First-principles data

1. polar orthorhombic (Pca21) HfO2 with Y on 12.5% of the cation sites and compensating vacancies on 3.12% of the O sites, with the dopants clustered on neighbouring sites, stress-free, Hf28Y4O62 cell, single domain, axis 1 the long one and 3 along the polarization as counted from fluorite: r²SCAN+rVV10 (remark: not checked against measurements; functionals disagree widely) piezoelectric modulus d$_{33}$ 1.2 pm/V, clamped-film piezoelectric coefficient d33,f along c 0.47 pm/V
2. wurtzite-type AlN with beryllium substituted on 25% and titanium on 25% of the cation sites, stress-free, one quasi-random Al24Be12Ti12N48 cell, single domain: DFT-PBEsol (remark: the same calculation in r2SCAN+rVV10 missed its lab check; linear only in small strains) piezoelectric modulus d$_{33}$ 31.5 pm/V, piezoelectric modulus d$_{31}$ -9.8 pm/V, piezoelectric modulus d$_{15}$ -0.4 pm/V, clamped-film piezoelectric coefficient d33,f along c 17.95 pm/V
3. polar orthorhombic (Pca21) ZrO2 with Ni on 3.12% of the cation sites and compensating vacancies on 1.56% of the O sites, stress-free, one quasi-random Zr31NiO63 cell, single domain, axis 1 the long one and 3 along the polarization as counted from fluorite: r²SCAN+rVV10 (remark: not checked against measurements) piezoelectric modulus d$_{33}$ -2.3 pm/V, piezoelectric modulus d$_{31}$ -2.2 pm/V, piezoelectric modulus d$_{32}$ -3.1 pm/V, piezoelectric modulus d$_{15}$ -2.8 pm/V, piezoelectric modulus d$_{24}$ 8.5 pm/V, clamped-film piezoelectric coefficient d33,f along c -3.98 pm/V
4. wurtzite AlN with Sr on 8.33% of the cation sites and Hf on 8.33% of the cation sites, stress-free, one quasi-random Al40Sr4Hf4N48 cell, single domain: hybrid DFT (HSE06) (remark: the same calculation in r2SCAN+rVV10 missed its lab check) piezoelectric modulus d$_{33}$ 7.5 pm/V, piezoelectric modulus d$_{31}$ -3.2 pm/V, piezoelectric modulus d$_{15}$ -3.8 pm/V, clamped-film piezoelectric coefficient d33,f along c 5.10 pm/V
5. polar orthorhombic (Pca21) ZrO2 with Al on 6.25% of the cation sites and compensating vacancies on 1.56% of the O sites, with the dopants filling adjacent cation planes in turn, normal to the polar phase's b axis, stress-free, Zr30Al2O63 cell, single domain, axis 1 the long one and 3 along the polarization as counted from fluorite: DFT (LDA) (remark: not checked against measurements) piezoelectric modulus d$_{33}$ -4.2 pm/V, piezoelectric modulus d$_{31}$ -0.6 pm/V, piezoelectric modulus d$_{32}$ -3.3 pm/V, piezoelectric modulus d$_{15}$ -1.7 pm/V, piezoelectric modulus d$_{24}$ 13.9 pm/V, clamped-film piezoelectric coefficient d33,f along c -5.40 pm/V
6. polar o-HfO$_{2}$ with 6.25% of the cations replaced by Co and 3.12% of the O sites left vacant as compensation, stress-free, one quasi-random Hf30Co2O62 cell, single domain, axis 1 the long one and 3 along the polarization as counted from fluorite: hybrid DFT (HSE06) (remark: not checked against measurements) piezoelectric modulus d$_{33}$ -1.1 pm/V, piezoelectric modulus d$_{31}$ -4.2 pm/V, piezoelectric modulus d$_{32}$ -2.0 pm/V, piezoelectric modulus d$_{15}$ -4.1 pm/V, piezoelectric modulus d$_{24}$ 4.9 pm/V, clamped-film piezoelectric coefficient d33,f along c -2.74 pm/V
7. Pca2₁ ZrO$_{2}$ with 6.25% Ta on cation sites and 3.12% N on anion sites, stress-free, one quasi-random Zr30Ta2O62N2 cell, single domain, axis 1 the long one and 3 along the polarization as counted from fluorite: DFT (r2SCAN) (remark: not checked against measurements) piezoelectric modulus d$_{33}$ -1.6 pm/V, piezoelectric modulus d$_{31}$ -5.1 pm/V, piezoelectric modulus d$_{32}$ -3.1 pm/V, piezoelectric modulus d$_{15}$ -4.8 pm/V, piezoelectric modulus d$_{24}$ 9.2 pm/V, clamped-film piezoelectric coefficient d33,f along c -3.87 pm/V
8. wurtzite-type AlN with calcium substituted on 25% and tantalum on 12.5% of the cation sites, stress-free, one quasi-random Al30Ca12Ta6N48 cell, single domain: r²SCAN+rVV10 (remark: this method missed its lab check) piezoelectric modulus d$_{33}$ 27.5 pm/V, piezoelectric modulus d$_{31}$ -8.6 pm/V, piezoelectric modulus d$_{15}$ -4.5 pm/V, clamped-film piezoelectric coefficient d33,f along c 15.67 pm/V
9. wurtzite Al0.75Sc0.25N with B on 2.08% of the cation sites, stress-free, one quasi-random Al35Sc12BN48 cell, single domain: hybrid DFT (HSE06) (remark: the same calculation in r2SCAN+rVV10 missed its lab check) piezoelectric modulus d$_{33}$ 15.3 pm/V, piezoelectric modulus d$_{31}$ -5.6 pm/V, piezoelectric modulus d$_{15}$ -2.1 pm/V, clamped-film piezoelectric coefficient d33,f along c 9.33 pm/V
10. wurtzite-type AlN with beryllium substituted on 16.7% and silicon on 16.7% of the cation sites, stress-free, one quasi-random Al32Be8Si8N48 cell, single domain: DFT-PBEsol (remark: the same calculation in r2SCAN+rVV10 missed its lab check) piezoelectric modulus d$_{33}$ 5.0 pm/V, piezoelectric modulus d$_{31}$ -2.0 pm/V, piezoelectric modulus d$_{15}$ -2.1 pm/V, clamped-film piezoelectric coefficient d33,f along c 3.87 pm/V
11. wurtzite AlN with 2.08% of the anions replaced by P, stress-free, Al48PN47 cell, single domain: DFT-PBEsol (remark: the same calculation in r2SCAN+rVV10 missed its lab check) piezoelectric modulus d$_{33}$ 6.1 pm/V, piezoelectric modulus d$_{31}$ -2.5 pm/V, piezoelectric modulus d$_{15}$ -3.1 pm/V, clamped-film piezoelectric coefficient d33,f along c 4.59 pm/V
12. polar o-ZrO$_{2}$ with 9.38% of the cations replaced by Be and 4.69% of the O sites left vacant as compensation, stress-free, one quasi-random Zr29Be3O61 cell, single domain, axis 1 the long one and 3 along the polarization as counted from fluorite: hybrid DFT (HSE06) (remark: not checked against measurements; a more distorted form of the stress-free polar phase is lower) piezoelectric modulus d$_{33}$ 0.8 pm/V, piezoelectric modulus d$_{31}$ -1.1 pm/V, piezoelectric modulus d$_{32}$ -1.1 pm/V, piezoelectric modulus d$_{15}$ 0.3 pm/V, piezoelectric modulus d$_{24}$ 8.4 pm/V, clamped-film piezoelectric coefficient d33,f along c 0.01 pm/V
13. B4-type GaN with 50% of its cation sites occupied by Sc, columnar dopant ordering along the c axis, stress-free, Ga24Sc24N48 cell, single domain: DFT-PBEsol (remark: the same calculation in r2SCAN+rVV10 missed its lab check) piezoelectric modulus d$_{33}$ 31.0 pm/V, piezoelectric modulus d$_{31}$ -11.2 pm/V, piezoelectric modulus d$_{15}$ -2.9 pm/V, clamped-film piezoelectric coefficient d33,f along c 14.05 pm/V
14. wurtzite-type GaN with zinc substituted on 4.17% and zirconium on 4.17% of the cation sites, stress-free, one quasi-random Ga44Zn2Zr2N48 cell, single domain: hybrid DFT (HSE06) (remark: the same calculation in r2SCAN+rVV10 missed its lab check) piezoelectric modulus d$_{33}$ 3.3 pm/V, piezoelectric modulus d$_{31}$ -1.6 pm/V, piezoelectric modulus d$_{15}$ -3.1 pm/V, clamped-film piezoelectric coefficient d33,f along c 2.43 pm/V
15. wurtzite-type AlN with zinc substituted on 12.5% and silicon on 12.5% of the cation sites, stress-free, one quasi-random Al36Zn6Si6N48 cell, single domain: hybrid DFT (HSE06) (remark: the same calculation in r2SCAN+rVV10 missed its lab check) piezoelectric modulus d$_{33}$ 4.5 pm/V, piezoelectric modulus d$_{31}$ -2.0 pm/V, piezoelectric modulus d$_{15}$ -2.9 pm/V, clamped-film piezoelectric coefficient d33,f along c 3.41 pm/V
16. Hf$_{0.75}$Zr$_{0.25}$O$_{2}$ (Pca2₁), stress-free, one quasi-random Hf24Zr8O64 cell, single domain, axis 1 the long one and 3 along the polarization as counted from fluorite: hybrid DFT (HSE06) (remark: not checked against measurements) piezoelectric modulus d$_{33}$ -1.7 pm/V, piezoelectric modulus d$_{31}$ -3.8 pm/V, piezoelectric modulus d$_{32}$ -1.7 pm/V, piezoelectric modulus d$_{15}$ -3.4 pm/V, piezoelectric modulus d$_{24}$ 5.8 pm/V, clamped-film piezoelectric coefficient d33,f along c -3.21 pm/V
17. magnesium-doped wurtzite BeO (41.7% of cation sites), stress-free, one quasi-random Be28Mg20O48 cell, single domain: DFT (r2SCAN) (remark: not checked against measurements; uncertain, as one strain is very soft) piezoelectric modulus d$_{33}$ 17.3 pm/V, piezoelectric modulus d$_{31}$ -8.1 pm/V, piezoelectric modulus d$_{15}$ -0.5 pm/V
18. wurtzite ZnO with Ga on 8.33% of the cation sites and compensating vacancies on 4.17% of the cation sites, stress-free, one quasi-random Zn42Ga4O48 cell, single domain: DFT-PBEsol (remark: the same calculation in r2SCAN+rVV10 missed its lab check; the gap is narrow, which makes responses unsure) piezoelectric modulus d$_{33}$ 12.5 pm/V, piezoelectric modulus d$_{31}$ -6.2 pm/V, piezoelectric modulus d$_{15}$ -13.2 pm/V, clamped-film piezoelectric coefficient d33,f along c 6.48 pm/V
19. Ge-doped, O-deficient polar orthorhombic Pca2_1 ZrO$_{2}$ with Ge on 6.25% of cation sites and uncompensated vacancies on 3.12% of O sites, stress-free, one quasi-random Zr30Ge2O62 cell, single domain, axis 1 the long one and 3 along the polarization as counted from fluorite: DFT (r2SCAN) (remark: not checked against measurements; functionals disagree widely) piezoelectric modulus d$_{33}$ -2.3 pm/V, clamped-film piezoelectric coefficient d33,f along c -4.58 pm/V
20. polar o-Hf$_{0.75}$Zr$_{0.25}$O$_{2}$ with 6.25% of the cations replaced by Ga and 1.56% of the O sites left vacant as compensation, stress-free, one quasi-random Hf23Zr7Ga2O63 cell, single domain, axis 1 the long one and 3 along the polarization as counted from fluorite: DFT (LDA) (remark: not checked against measurements) piezoelectric modulus d$_{33}$ -2.0 pm/V, piezoelectric modulus d$_{31}$ -1.4 pm/V, piezoelectric modulus d$_{32}$ -2.4 pm/V, piezoelectric modulus d$_{15}$ -2.5 pm/V, piezoelectric modulus d$_{24}$ 11.4 pm/V, clamped-film piezoelectric coefficient d33,f along c -3.29 pm/V
21. polar orthorhombic (Pca21) Hf0.5Zr0.5O2 with La on 3.12% of the cation sites, Sc on 3.12% of the cation sites and compensating vacancies on 1.56% of the O sites, stress-free, one quasi-random Hf15Zr15LaScO63 cell, single domain, axis 1 the long one and 3 along the polarization as counted from fluorite: r²SCAN+rVV10 (remark: not checked against measurements) piezoelectric modulus d$_{33}$ -2.5 pm/V, piezoelectric modulus d$_{31}$ -1.9 pm/V, piezoelectric modulus d$_{32}$ -3.2 pm/V, piezoelectric modulus d$_{15}$ -2.6 pm/V, piezoelectric modulus d$_{24}$ 6.9 pm/V, clamped-film piezoelectric coefficient d33,f along c -4.10 pm/V
22. wurtzite Al0.75Sc0.25N with Si on 12.5% of the cation sites and compensating vacancies on 4.17% of the cation sites, stress-free, one quasi-random Al28Sc12Si6N48 cell, single domain: DFT (LDA) (remark: the same calculation in r2SCAN+rVV10 missed its lab check) piezoelectric modulus d$_{33}$ 16.4 pm/V, piezoelectric modulus d$_{31}$ -5.7 pm/V, piezoelectric modulus d$_{15}$ -2.6 pm/V, clamped-film piezoelectric coefficient d33,f along c 10.53 pm/V
23. ZrO$_{2}$ in the polar orthorhombic Pca2_1 structure with Y replacing 6.25% and Ti replacing 3.12% of the cations, charge-balanced by vacancies on 1.56% of the O sites, stress-free, one quasi-random Zr29Y2TiO63 cell, single domain, axis 1 the long one and 3 along the polarization as counted from fluorite: DFT-PBEsol (remark: not checked against measurements; uncertain, as one strain is very soft; functionals disagree widely) piezoelectric modulus d$_{33}$ -2.1 pm/V
24. ZrO$_{2}$ in the polar orthorhombic Pca2_1 structure with Y replacing 6.25% and Si replacing 3.12% of the cations, charge-balanced by vacancies on 1.56% of the O sites, stress-free, one quasi-random Zr29Y2SiO63 cell, single domain, axis 1 the long one and 3 along the polarization as counted from fluorite: hybrid DFT (HSE06) (remark: not checked against measurements; functionals disagree widely) piezoelectric modulus d$_{33}$ -0.3 pm/V, clamped-film piezoelectric coefficient d33,f along c -1.38 pm/V
25. wurtzite-type AlN with calcium substituted on 16.7% and germanium on 16.7% of the cation sites, stress-free, one quasi-random Al32Ca8Ge8N48 cell, single domain: DFT-PBEsol (remark: the same calculation in r2SCAN+rVV10 missed its lab check) piezoelectric modulus d$_{33}$ 6.8 pm/V, piezoelectric modulus d$_{31}$ -3.1 pm/V, piezoelectric modulus d$_{15}$ -4.7 pm/V, clamped-film piezoelectric coefficient d33,f along c 4.55 pm/V
26. polar orthorhombic (Pca21) ZrO2 with Ge on 6.25% of the cation sites, with the dopants filling adjacent cation planes in turn, normal to the polar phase's b axis, stress-free, Zr30Ge2O64 cell, single domain, axis 1 the long one and 3 along the polarization as counted from fluorite: r²SCAN+rVV10 (remark: not checked against measurements) piezoelectric modulus d$_{33}$ -4.2 pm/V, piezoelectric modulus d$_{31}$ -2.4 pm/V, piezoelectric modulus d$_{32}$ -5.5 pm/V, piezoelectric modulus d$_{15}$ -7.5 pm/V, piezoelectric modulus d$_{24}$ 11.2 pm/V, clamped-film piezoelectric coefficient d33,f along c -6.50 pm/V
27. HfO$_{2}$ in the polar orthorhombic Pca2_1 structure with Gd replacing 6.25% and Sc replacing 6.25% of the cations, charge-balanced by vacancies on 3.12% of the O sites, stress-free, one quasi-random Hf28Gd2Sc2O62 cell, single domain, axis 1 the long one and 3 along the polarization as counted from fluorite: DFT (LDA) (remark: not checked against measurements) piezoelectric modulus d$_{33}$ -2.4 pm/V, piezoelectric modulus d$_{31}$ 0.2 pm/V, piezoelectric modulus d$_{32}$ -2.3 pm/V, piezoelectric modulus d$_{15}$ 0.2 pm/V, piezoelectric modulus d$_{24}$ 8.5 pm/V, clamped-film piezoelectric coefficient d33,f along c -3.12 pm/V
28. polar orthorhombic (Pca21) Hf0.25Zr0.75O2 with uncompensated vacancies on 1.56% of the O sites, stress-free, one quasi-random Zr24Hf8O63 cell, single domain, axis 1 the long one and 3 along the polarization as counted from fluorite: DFT (LDA) (remark: not checked against measurements) piezoelectric modulus d$_{33}$ -4.3 pm/V, piezoelectric modulus d$_{31}$ -0.5 pm/V, piezoelectric modulus d$_{32}$ -2.5 pm/V, piezoelectric modulus d$_{15}$ -1.7 pm/V, piezoelectric modulus d$_{24}$ 8.5 pm/V, clamped-film piezoelectric coefficient d33,f along c -5.33 pm/V
29. ZrO$_{2}$ in the polar orthorhombic Pca2_1 structure with Y replacing 3.12% and Sc replacing 3.12% of the cations, charge-balanced by vacancies on 1.56% of the O sites, stress-free, one quasi-random Zr30YScO63 cell, single domain, axis 1 the long one and 3 along the polarization as counted from fluorite: r²SCAN+rVV10 (remark: not checked against measurements) piezoelectric modulus d$_{33}$ -2.4 pm/V, piezoelectric modulus d$_{31}$ -1.8 pm/V, piezoelectric modulus d$_{32}$ -2.9 pm/V, piezoelectric modulus d$_{15}$ -2.4 pm/V, piezoelectric modulus d$_{24}$ 8.9 pm/V, clamped-film piezoelectric coefficient d33,f along c -3.90 pm/V
30. polar orthorhombic (Pca2_1) ZrO$_{2}$, Ca on 3.12% of cation sites, compensating O vacancies on 1.56% of O sites, uncompensated O vacancies on 1.56% of O sites, stress-free, one quasi-random Zr31CaO62 cell, single domain, axis 1 the long one and 3 along the polarization as counted from fluorite: DFT (r2SCAN) (remark: not checked against measurements) piezoelectric modulus d$_{33}$ -2.1 pm/V, piezoelectric modulus d$_{31}$ -2.1 pm/V, piezoelectric modulus d$_{32}$ -3.1 pm/V, piezoelectric modulus d$_{15}$ -2.6 pm/V, piezoelectric modulus d$_{24}$ 9.2 pm/V, clamped-film piezoelectric coefficient d33,f along c -3.78 pm/V
31. polar orthorhombic (Pca21) ZrO2 with Y on 12.5% of the cation sites and Nb on 12.5% of the cation sites, stress-free, one quasi-random Zr24Y4Nb4O64 cell, single domain, axis 1 the long one and 3 along the polarization as counted from fluorite: DFT (LDA) (remark: not checked against measurements) piezoelectric modulus d$_{33}$ -4.2 pm/V, piezoelectric modulus d$_{31}$ -1.5 pm/V, piezoelectric modulus d$_{32}$ -2.7 pm/V, piezoelectric modulus d$_{15}$ -2.4 pm/V, piezoelectric modulus d$_{24}$ 10.6 pm/V, clamped-film piezoelectric coefficient d33,f along c -5.75 pm/V
32. Pca2₁ ZrO$_{2}$ with 3.12% Gd on cation sites and 1.56% F on anion sites, stress-free, one quasi-random Zr31GdO63F cell, single domain, axis 1 the long one and 3 along the polarization as counted from fluorite: r²SCAN+rVV10 (remark: not checked against measurements) piezoelectric modulus d$_{33}$ -2.7 pm/V, piezoelectric modulus d$_{31}$ -2.4 pm/V, piezoelectric modulus d$_{32}$ -3.1 pm/V, piezoelectric modulus d$_{15}$ -2.9 pm/V, piezoelectric modulus d$_{24}$ 8.4 pm/V, clamped-film piezoelectric coefficient d33,f along c -4.48 pm/V